{"compound": "LaNiAl9", "space_group": "#194", "method": "DFT (r2SCAN)", "unscreened Drude plasma energy [eV]": 4.01, "lowest of the three principal unscreened plasma energies [eV]": 3.31, "energy of the lowest-lying plasmon [eV]": 14.63, "plasmonic figure of merit −ε′/ε″ at 633 nm": 0.56, "absorptance averaged over the solar spectrum in the opaque limit [%]": 27, "daylight transmittance of a 10 nm film [%]": 14}
{"compound": "CaNiGa3", "space_group": "I4mm", "method": "DFT (r2SCAN)", "remark": "metallic, and in good metals electrons carry most of the heat", "Pugh's ductility index (B/G)": 2.29, "compressional wave velocity [km/s]": 4.67, "shear wave velocity [km/s]": 2.45, "mean sound velocity vm [km/s]": 2.74, "ΘD [K]": 312, "minimum lattice thermal conductivity [W/m-K]": 0.78}
{"compound": "Li4SnIrO6", "space_group": "#5", "method": "DFT (r2SCAN)", "V/N [Å^3/atom]": 9.6}
{"compound": "Pd2PtSb", "space_group": "#216", "method": "DFT (r2SCAN)", "⟨q_Bader⟩(Pd) [e]": -0.11, "⟨q_Bader⟩(Pt) [e]": -0.52, "⟨q_Bader⟩(Sb) [e]": 0.75}
{"compound": "Sr7Ag2Au2", "space_group": "#44", "method": "DFT (r2SCAN)", "bandgap calculated with spin–orbit coupling (SOC) [eV]": 0.00}
{"compound": "Pt4Au5", "space_group": "#139", "method": "DFT (r2SCAN)", "Pt 5d PDOS per atom integrated over occupied states": 9.1, "centroid of the occupied Pt 5d PDOS (EF = 0) [eV]": -2.68, "Au 5d PDOS per atom integrated over occupied states": 9.7, "centroid of the occupied Au 5d PDOS (EF = 0) [eV]": -4.18}
{"compound": "C11H11ClN4O2", "space_group": "#9", "method": "r2SCAN+rVV10", "calculated minimum vertical gap between the valence and conduction bands [eV]": 3.31}
{"compound": "BaZrV2O8", "space_group": "#12", "method": "DFT (r2SCAN)", "pressure coefficient of the band gap dE_g/dP [meV/GPa]": 31.9, "calculated dE_g/d ln V [eV]": -1.23, "bulk modulus B [GPa]": 38.4}